Simulation summary

cubic Si4GeC3 in P-43m
functional: LDA
excess enthalpy over a mechanical mixture of F-43m SiGe and F-43m SiC: 392.9 meV/atom

tetragonal Si2GeC in P-4m2
functional: PBE+D2
remark: doubtful: the cell and its end members may not have kept one structure
excess enthalpy over a mechanical mixture of F-43m SiGe and F-43m SiC: 408.8 meV/atom

cubic Si4Ge3C in P-43m
functional: r2SCAN
remark: doubtful: it includes the strain energy of another functional's geometry
excess enthalpy over a mechanical mixture of F-43m SiGe and F-43m SiC: 283.9 meV/atom